Computed values

compound, symmetry, case, theory, remark, result
"thermal NiAl ALD on NiAl(110) with mixed Al/Ni termination (first precursor Ni(Me-amd)2, second precursor Al(C₂H₅)₃)", -, "doses: 10 Pa for 2 s then 100 Pa for 10 s, with 5 s purges, Me-amd: N,N'-dimethylacetamidinate", a mean-field microkinetic model on RPBE//rev-vdW-DF2 (worse than guessing on published processes), "this model missed its lab check; growth from the precursor alone may be false; the precursor already loosens a ligand as it lands; the model has no sink for the precursor's carbon, so any that stays limits growth; unlimited, CVD-like growth from an endless supply of gas, off the film's composition, with solid C favoured", net Al growth per cycle at 300 °C 0.00 atoms/nm²; net Ni growth per cycle at 300 °C 7.1 atoms/nm²; net Al growth per cycle at 400 °C 0.00 atoms/nm²; net Ni growth per cycle at 400 °C 1.7 atoms/nm²
CH₃CN adsorbed on the Al/Co termination of CoAl(110), -, -, r2SCAN+rVV10//rev-vdW-DF2, the same calculation in rev-vdW-DF2 missed its lab check on binding energies; the slab's lower magnetic state isn't used, harmonic Gibbs free energy of adsorption at 10 Pa and 200 °C -1.23 eV; harmonic Gibbs free energy of adsorption at 10 Pa and 300 °C -0.97 eV; harmonic Gibbs free energy of adsorption at 10 Pa and 400 °C -0.71 eV
the reaction CuO(iPr-amd)* → Cu(iPr-amd)* + O* on Cu(111), -, "iPr-amd: N,N'-diisopropylacetamidinate", rev-vdW-DF2, the saddle has no imaginary mode on a rigid slab, TS Cu···O distance (bond cleavage) 2.56 Å; net Bader charge of the adsorbate at the transition state -0.95 e; zero-point energy contribution to the forward activation barrier -0.03 eV
bixbyite In₂O₃, Ia-3, "F interstitial defect, charge 0, spin 1/2, about C1 symmetry, nucleus: F with 2 In at 2.12 to 2.17 Å and 1 O at 2.26 Å, part of the defect, 2.26 Å from the atom with the most spin", HSE, in a test radical the isotropic part was over 25% off the all-electron value, ¹⁹F principal hyperfine coupling constant (smallest in magnitude) 0.02 MHz; middle-magnitude ¹⁹F HFC tensor principal component 1.70 MHz; ¹⁹F principal hyperfine coupling constant (largest in magnitude) 456 MHz; core spin-polarization component of the ¹⁹F isotropic HFCC -105 MHz
rupture of the Si–N linkage of Si(NH₂)F₂–NHSiH₃ (a molecular model of silicon nitride) by HF and H₃O⁺ acting together in water, -, "microsolvated by 3 additional H2O, c(preassociated etchant) = 1 mol/L, associative path", PBE0-D3(BJ)/SMD//B3LYP-D4, this method missed its lab check, "ΔG_RC relative to isolated reactants (T = 25 °C) 13.8 kJ mol⁻¹; Gibbs free energy of the first transition state (Si-O bond formation and H transfer) relative to the separated reactants at 25 °C 28.4 kJ mol⁻¹; Gibbs energy change from the separated reactants to the first intermediate (adduct) at 25 °C -18.8 kJ mol⁻¹; ΔG(TS2, 3 H transfers) vs. separated reactants at 25 °C -17.0 kJ mol⁻¹; Gibbs energy ΔG of the 2nd intermediate (addition complex) relative to the infinitely separated reactants at 25 °C -23.2 kJ mol⁻¹; ΔG‡ for H transfer via TS3 measured from the separated reactants at 25 °C -21.9 kJ mol⁻¹"
Si, -, "Ir interstitial defect, charge -1, atom: Ir with 7 Si at 2.37 to 2.94 Å, part of the defect", PBEsol ΔSCF on r2SCAN geometries, "such values missed their lab check, which had only other elements; one k-point can split like atoms by about 0.3 eV; the frozen core may make Ir's shifts too large; less sure, as charge may have moved towards the hole", ΔE_B(Ir 4f) relative to Ir_Si (q = -1) -0.37 eV
scandium replacing aluminum paired with a vacancy of nitrogen at the 180-degree domain wall on (11-20) in wurtzite AlN, -, "armchair wall between inversion domains, defect charge +1, coordinates (0.333, 0.667, 0) and (0.333, 0.667, -0.5) referred to the nonpolar parent cell, one complex in 107 Å² of wall, propagation under a planar-wall constraint", HSE06 on r2SCAN+rVV10 geometries, "not checked against measurements; uncorrected for its images' field, which can attract the wall", "energy barrier for the domain wall to step through the defect in the easier direction 1.646 eV; energy barrier for the domain wall to step through the defect in the harder direction 1.673 eV; overall migration barrier of the domain wall past the defect in the easier direction 2.209 eV; E_a for domain-wall motion past the defect (overall, hard direction) 2.442 eV"
a single Ni adatom on W(100), -, -, r2SCAN+rVV10, this method missed its lab check on metal adatoms; the program warned about an electronic state; the slab's magnetism may be an artefact, E_b of the adatom relative to the free atom (negative = bound) -5.098 eV
Nb on W's site beside a vacancy of Se in free-standing monolayer 2H-WSe2, -, -, rev-vdW-DF2, "a carrier spreads over the cell; a lower bound, as the guest's own compounds aren't counted; not checked against measurements", "formation energy of the neutral defect under W-rich conditions, with μ_Nb referenced to bcc Nb 1.10 eV; formation energy of the neutral defect under Se-rich conditions, with μ_Nb referenced to bcc Nb 0.36 eV"
clean Ru(0001), -, "C atom (in C8H20N2Si; bonded to N and 3 C; C-N 1.51 Å, C-C 1.52 to 1.53 Å) of reacted SiH2(NHtBu)2 (split into C8H21N2Si (on Ru) and H (on Ru)), surface coverage 0.63 nm⁻²", PBEsol ΔSCF on r2SCAN+rVV10 geometries, not checked against measurements; other products may be lower, "core-level C 1s binding-energy shift (relative to C bonded to N and 3 C in gaseous SiH2(NHtBu)2, after adding the adsorbate-free surface's work function) -0.29 eV"
MoOCl₄* dissociation to MoCl₄* + O* on Cl/Mo(110) with 8.0 Cl atoms/nm², -, surface cell area 1.12 nm², harmonic transition-state theory on r2SCAN+rVV10//rev-vdW-DF2, "the same calculation in rev-vdW-DF2 missed its lab check on clean surfaces' barriers; the layer rearranges into a higher form than its reference, and a lower one may exist; any barrier to entering the layer is left out; may be too fast, as any rise to the separated fragments isn't counted", "log10 of the reactive uptake coefficient at 300 °C, excluding site blocking by the layer 0.0"
InGaZnO₄ quenched into the amorphous state at 3 K ps⁻¹, -, "O atom (bonded to 1 In and 2 Zn; 3.77 Å from the defect) at an O vacancy (charge 0; the missing O was bonded to 1 In, 1 Ga and 2 Zn; nearest metals Zn at 1.7 Å, Ga at 1.8 Å, Zn at 2.3 Å, In at 2.4 Å and Zn at 2.9 Å)", r²SCAN, not checked against measurements; a learned potential made the glass; with the core hole its sign may differ, initial-state chemical shift of the O 1s binding energy from its mean in the defect-free film 0.02 eV; initial-state ΔBE(O 1s) vs. the same atom without the defect 0.29 eV
amorphous In-Ga-Zn oxide (In:Ga:Zn = 2:1:2), -, "O atom (bonded to 4 In; 3.41 Å from the defect) at an O vacancy holding two H (charge +2; as one H on metal and a hydroxyl; the missing O was bonded to 2 In, 1 Ga and 1 Zn; nearest metals Zn at 1.9 Å, In at 2.2 Å, Ga at 2.4 Å, In at 2.6 Å and Zn at 3.2 Å)", HSE06 on r2SCAN geometries, such values missed their lab check; a learned potential made the glass, electric quadrupole coupling constant C_Q of the O-17 nucleus -0.79 MHz
ferroelectric orthorhombic HfO₂, -, "complex formed by substitutional Si on the Hf site and an O-site vacancy, lowest formation energy configuration for each q", DD-r2SCAN, not checked against measurements, "defect relaxation volume for q = 0 0.7 Å³; formation energy sensitivity to equibiaxial tensile strain in the (001) plane for the defect with charge 0, ∂E_form/∂ε 31 meV/%; ∂E_form/∂ε for [100] uniaxial loading with free lateral relaxation, tensile strain positive, charge 0 -33 meV/%"
O + La system (two neutral atoms in free space), -, "lowest electronic state found, head-on collision, vs. center-of-mass energy", scalar-relativistic MP2, not checked against measurements, closest-approach distance at 1000 eV 0.4761 Å
"amorphous Si₄₀C₄₄H₆₀ (SiC:H, [H] = 42 at.%)", -, "reaction Si-Si + HF → Si-F + H-Si of one molecule with one Si-Si bond, at one 2.4 Å bond picked for a low transition state, with the attacked Si bonded to 3 C and 1 Si, and the leaving Si to 3 C and 1 Si at angles of 96°, 101° and 118° to the bond, in the product", r2SCAN+rVV10, the glass is a bond-switching model, Si(attacked)–Si(leaving) distance 3.65 Å; Si–F distance (attacked atom to the molecule's F) 1.63 Å; separation of the migrating hydrogen from the molecule-derived fluorine 4.16 Å; d(Si_leaving–H_transferred) 1.48 Å